DFT-r2SCAN predicts that O in an interstitial site at the commensurate WSi2(110)/TiN(111) interface, WSi2 in its tetragonal form and TiN with N termination (preferred site, area per solute 0.71 nm², surface cell ratio 4:9, relative rotation 0.2°, residual TiN strain 1.2% / 0.4%) (remark: an idealized interface, with no sites tried inside the TiN) has a minimum O-Si distance from the solute of 1.70 Å, a minimum O-W distance from the solute of 2.27 Å, a Bader charge of the O solute of -1.61 e and an O solute Voronoi volume of 12.5 Å³.
DFT-r2SCAN gives interstitial O at the (111) twin boundary in MnP-type NiSi (most stable site, one solute atom per 1.14 nm²) a minimum O-Si distance from the solute of 1.65 Å, a minimum O-Ni distance from the solute of 1.99 Å, a Bader charge of the O solute of -1.68 e and an O solute Voronoi volume of 12.0 Å³.
DFT-r2SCAN gives interstitial O at the (011) twin boundary in C54 TiSi2 (most stable site, one solute atom per 1.13 nm², with a the shortest axis and c the longest) a minimum O-Si distance from the solute of 1.69 Å, a minimum O-Ti distance from the solute of 2.10 Å, a Bader charge of the O solute of -1.74 e and an O solute Voronoi volume of 10.8 Å³.
DFT-r2SCAN gives interstitial O at the (112)[1-10] symmetric tilt grain boundary in C11b WSi2 (most stable site, one solute atom per 0.82 nm²) a minimum O-Si distance from the solute of 1.67 Å, a minimum O-W distance from the solute of 2.06 Å, a Bader charge of the O solute of -1.52 e and an O solute Voronoi volume of 11.7 Å³.
DFT-r2SCAN predicts that interstitial O at the Σ3 (112)[1-10] symmetric tilt grain boundary in fluorite CoSi2 (lowest-energy site, one solute atom per 1.04 nm²) has a minimum O-Si distance from the solute of 1.76 Å, a Bader charge of the O solute of -1.76 e and an O solute Voronoi volume of 10.7 Å³.